DFT results

PBEsol run on Nb3Cr2N5 (C2/m) finished: electronic density of states near the Fermi level (within about 0.2 eV) = 0.463 states/eV per atom, spin polarization near EF = 22.52 %, maximum spin magnetic moment on a single atom = 2.732 μ_B
MS2 run on WTi2Si2Ge4 (C2) finished: electronic density of states near the Fermi level (within about 0.2 eV) = 0.293 states/eV per atom
LDA run on Si2CGe (P3m1), +3% biaxial strain in the (0001) plane, other dimensions held finished: electronic density of states near the Fermi level (within about 0.2 eV) = 0.131 states/eV per atom
PBEsol run on GaZnMg (I-4m2), on the lattice of MgCdGa finished: electronic density of states near the Fermi level (within about 0.2 eV) = 0.461 states/eV per atom, average Fermi velocity = 10.62 10⁵ m/s
PBE+D4 run on Ga2Te3 (gallium sesquitelluride), 2D sheet finished: electronic density of states near the Fermi level (within about 0.2 eV) = 0.476 states/eV per atom
PBE run on In2O2Te (I4/mmm) finished: electronic density of states near the Fermi level (within about 0.2 eV) = 0.214 states/eV per atom
PBE run on AuPbO2 (P63/mmc) finished: electronic density of states near the Fermi level (within about 0.2 eV) = 0.363 states/eV per atom
PBE run on Mo2NbHf (P2/m) finished: electronic density of states near the Fermi level (within about 0.2 eV) = 1.039 states/eV per atom, average Fermi velocity = 4.409 10⁵ m/s
PBEsol run on Nb3MoRu4 (Pmmm), at 5 GPa finished: electronic density of states near the Fermi level (within about 0.2 eV) = 1.234 states/eV per atom
PBE run on MgAl2CGe (P3m1), at 4.5 GPa finished: electronic density of states near the Fermi level (within about 0.2 eV) = 0.188 states/eV per atom
PBE run on Sb4Bi3Br3 (C2/m), at 2 GPa (remark: doubtful) finished: electronic density of states near the Fermi level (within about 0.2 eV) = 0.401 states/eV per atom
revPBE run on Sn2NiCoPd2Si2 (Pm) finished: electronic density of states near the Fermi level (within about 0.2 eV) = 0.281 states/eV per atom
LDA+SOC run on LiAl2 (Fm-3m), on the lattice of AuAl2 finished: electronic density of states near the Fermi level (within about 0.2 eV) = 0.387 states/eV per atom, average Fermi velocity = 10.73 10⁵ m/s
r2SCAN run on IrAgCd4Al2 (R3m) finished: electronic density of states near the Fermi level (within about 0.2 eV) = 0.353 states/eV per atom
PBE run on Ti2ZrHfN4 (Pmmm), +0.8% biaxial strain in the (010) plane finished: electronic density of states near the Fermi level (within about 0.2 eV) = 0.426 states/eV per atom, strain energy Es = 2.363 meV atom⁻¹, mean in-plane stress σ∥ (positive = tensile) = 4.456 GPa
PW91 run on Ti2VGeSi5 (I4mm), on the lattice of VW2GeSi5 finished: electronic density of states near the Fermi level (within about 0.2 eV) = 0.664 states/eV per atom
rVV10 run on BiInS2 (P-6m2) finished: electronic density of states near the Fermi level (within about 0.2 eV) = 0.220 states/eV per atom, average Fermi velocity = 3.842 10⁵ m/s
PBEsol run on VTiTa2C4 (P2/m) finished: electronic density of states near the Fermi level (within about 0.2 eV) = 0.394 states/eV per atom
revPBE run on PbCdSTe (Pmm2) (remark: doubtful) finished: electronic density of states near the Fermi level (within about 0.2 eV) = 0.188 states/eV per atom
PBE run on NiAs-type titanium monosulphide finished: electronic density of states near the Fermi level (within about 0.2 eV) = 0.622 states/eV per atom, average Fermi velocity = 2.658 10⁵ m/s
r2SCAN run on W2Zr (Fd-3m), +2.4% uniaxial strain along [111] finished: electronic density of states near the Fermi level (within about 0.2 eV) = 0.411 states/eV per atom
r2SCAN run on Cd3In2 (P-3m1) finished: electronic density of states near the Fermi level (within about 0.2 eV) = 0.377 states/eV per atom
PBEsol run on GaAuIn2P4 (Pmm2), -1.2% biaxial strain in the (100) plane finished: electronic density of states near the Fermi level (within about 0.2 eV) = 0.364 states/eV per atom, strain energy Es = 2.900 meV atom⁻¹, mean in-plane stress σ∥ (positive = tensile) = -1.540 GPa
PBEsol run on WSiAs (P4/nmm) finished: electronic density of states near the Fermi level (within about 0.2 eV) = 0.505 states/eV per atom, Voigt–Reuss–Hill shear modulus = 84.85 GPa, E_Hill = 220.9 GPa, second-order elastic constant C11 = 241.8 GPa, second-order elastic constant C12 = 164.1 GPa, second-order elastic constant C13 = 137.8 GPa
PBE run on NbTiSi4 (F222), +1.5% biaxial strain in the (100) plane finished: electronic density of states near the Fermi level (within about 0.2 eV) = 0.279 states/eV per atom
PBE run on fluorite-type Sn2Pt finished: electronic density of states near the Fermi level (within about 0.2 eV) = 0.362 states/eV per atom, average Fermi velocity = 8.877 10⁵ m/s
r2SCAN run on A15 PbV3 finished: electronic density of states near the Fermi level (within about 0.2 eV) = 1.276 states/eV per atom
revTPSS run on NaCl-type holmium monoarsenide, +1.5% biaxial strain in the (110) plane (remark: not the ground state; doubtful) finished: electronic density of states near the Fermi level (within about 0.2 eV) = 0.488 states/eV per atom, spin polarization near EF = -64.73 %
WC run on Hf3CN (R-3) finished: electronic density of states near the Fermi level (within about 0.2 eV) = 0.652 states/eV per atom
LAK run on AgAu (R-3m) finished: electronic density of states near the Fermi level (within about 0.2 eV) = 0.264 states/eV per atom, average Fermi velocity = 14.23 10⁵ m/s
PBEsol run on NbHf2O6 (P-3m1), -3.6% uniaxial strain along [0001], other dimensions held (remark: doubtful: the average over energy may be far from the value at the Fermi level itself, and can even change the other way) finished: electronic density of states near the Fermi level (within about 0.2 eV) = 0.699 states/eV per atom
WC run on HfWSi4 (C2/m) finished: electronic density of states near the Fermi level (within about 0.2 eV) = 0.290 states/eV per atom